Computed values

Compound & Method & Remark & d(Ge-C) to the leaving ligand in the reactant [Å] & Total Wiberg-Mayer bond order to the leaving ligand & q_Bader(LG), reactant (LG = leaving group) [e] & Unrelaxed electronic dissociation energy [kJ mol⁻¹] \\
\hline
the gas-phase reaction GeCl4(CO) → GeCl4 + CO & PBE0-D3(BJ) & a ligand is only loosely held & 3.814 & 0.00 & 0.00 & 7 \\